Calculated properties

compound	symmetry	system	method	remark	result
BiMnO3	R3m	-	AM05	doubtful: it includes the strain energy of another functional's geometry	E_form -1.38 eV per atom
orthorhombic BiSb3SeTe5	Imm2	+1.5% (001) biaxial strain	PET-OMAD-S (machine-learned potential)	-	strain energy 3.072 meV per atom; mean biaxial stress (tension positive) 1.051 GPa